DFT results

## NiPdGeSi (No. 31), +1% biaxial strain in the (100) plane, other dimensions held
revPBE results
N(E) within ~0.2 eV of E_F: 0.339 states/eV per atom
strain-induced change in total energy: 2.608 meV/atom
average in-plane stress (σ_xx + σ_yy)/2 (tensile > 0): 2.710 GPa

## NbTaCN (No. 123), +2.4% biaxial strain in the (001) plane
LDA results
N(E) within ~0.2 eV of E_F: 0.421 states/eV per atom
Fermi velocity averaged over the Fermi surface: 8.462 10⁵ m/s